Simulation summary

1. GaAgPdPt (space group P4mm, #99), substitutional tin impurity at the gallium site (Sn_Ga), substituted fraction x = 1/8: HSEsol density of states within about 0.4 eV of the Fermi level 0.205 states/eV per atom
2. A15 Nb3Ge, substitutional tantalum impurity at the germanium site (Ta_Ge), substituted fraction x = 1/8: BEEF-vdW density of states within about 0.4 eV of the Fermi level 0.981 states/eV per atom
3. BiSn4Te5 (space group I4/m, #87), substitutional selenium impurity at the tellurium site (Se_Te) (next to 1 Bi and 5 Sn), substituted fraction x = 1/15: HSE12s density of states within about 0.4 eV of the Fermi level 0.348 states/eV per atom
4. CdMg5Ir8Si2 (space group Amm2, #38): HSE density of states within about 0.4 eV of the Fermi level 0.234 states/eV per atom, energy of mixing from Ir4Cd3Si and Ir4Mg3Si in the I4/mmm structure -11.31 meV/atom
5. AlB2N2P (space group P3m1, #156): rVV10 (remark: doubtful: the k-mesh, or the interpolation on it, may be too coarse) density of states within about 0.4 eV of the Fermi level 0.067 states/eV per atom
6. InCo4Se8 (space group F-43m, #216): rMS-RPBEl density of states within about 0.4 eV of the Fermi level 0.473 states/eV per atom
7. Sn3In (space group I4/mmm, #139), substitutional germanium impurity at the indium site (Ge_In), substituted fraction x = 1/8: GAM (remark: doubtful) density of states within about 0.4 eV of the Fermi level 0.509 states/eV per atom
8. Ga4Au3Sr2Sb (space group C222, #21), substitutional aluminum impurity at the gallium site (Al_Ga) (site 2 of 3), substituted fraction x = 1/12: HSE density of states within about 0.4 eV of the Fermi level 0.321 states/eV per atom
9. GaNi14W (space group P4/mmm, #123): r²SCAN density of states within about 0.4 eV of the Fermi level 0.967 states/eV per atom, spin polarisation near the Fermi level -59.64 %, largest spin moment on one atom 0.967 μB
10. Sn5InY8 (space group I-4, #82), neutral yttrium on the tin site (Y_Sn) (site 2 of 2), supercell of 28 atoms: SG4 density of states within about 0.4 eV of the Fermi level 0.804 states/eV per atom
11. In3Pd13 (space group Amm2, #38), neutral missing palladium atom (V_Pd) (site 5 of 7), supercell of 32 atoms: vdW-DF-cx density of states within about 0.4 eV of the Fermi level 0.856 states/eV per atom
12. Al6CuNiPt2 (space group Cm, #8), substitutional zinc impurity at the platinum site (Zn_Pt) (next to 8 Al, 2 Cu and 1 Pt), substituted fraction x = 1/6: GGA-PBEsol density of states within about 0.4 eV of the Fermi level 0.208 states/eV per atom
13. SnAlZr10Sb4 (space group C2, #5), neutral antimony self-interstitial (Sb_i), supercell of 32 atoms: MS1 density of states within about 0.4 eV of the Fermi level 0.653 states/eV per atom
14. SnPd7 (space group Fm-3m, #225): LAK density of states within about 0.4 eV of the Fermi level 1.037 states/eV per atom
15. Pd5S2 (space group P-1, #2): GGA-PBEsol density of states within about 0.4 eV of the Fermi level 0.600 states/eV per atom
16. Ni8PdFeMn2 (space group Amm2, #38): WC density of states within about 0.4 eV of the Fermi level 0.884 states/eV per atom, spin polarisation near the Fermi level -16.69 %, largest spin moment on one atom 3.330 μB
17. ZrNbNiP (space group P21/m), neutral Zr vacancy, 32-atom cell: r2SCAN+rVV10 density of states within about 0.4 eV of the Fermi level 0.719 states/eV per atom
18. Sc3Y3MgSe8 (space group R-3m, #166): GGA-PBEsol density of states within about 0.4 eV of the Fermi level 0.305 states/eV per atom
19. Ca3Sc3ZnS8 (space group R-3m), N substituting for S (6-fold site), 1 in 16: HSE density of states within about 0.4 eV of the Fermi level 0.139 states/eV per atom
20. Pd8Sc2Te (space group P4/mmm, #123), neutral palladium on the scandium site (Pd_Sc), supercell of 33 atoms: SG4 density of states within about 0.4 eV of the Fermi level 0.500 states/eV per atom
21. Pt2MoW (space group Pm, #6), substitutional rhenium impurity at the molybdenum site (Re_Mo) (next to 2 Mo, 8 Pt and 2 W), substituted fraction x = 1/8: MS1 density of states within about 0.4 eV of the Fermi level 0.733 states/eV per atom
22. HfV6Ga6 (space group Immm), neutral V vacancy (site 1 of 2), 26-atom cell: GGA-PBEsol density of states within about 0.4 eV of the Fermi level 0.871 states/eV per atom
23. Ag5Au5Ba2 (space group Pmmm, #47), substitutional calcium impurity at the barium site (Ca_Ba) (next to 12 Ag and 6 Au), substituted fraction x = 1/4: MS-PBEl density of states within about 0.4 eV of the Fermi level 0.364 states/eV per atom
24. Zn4Ag8La (space group I4/mmm, #139): EV93 density of states within about 0.4 eV of the Fermi level 0.410 states/eV per atom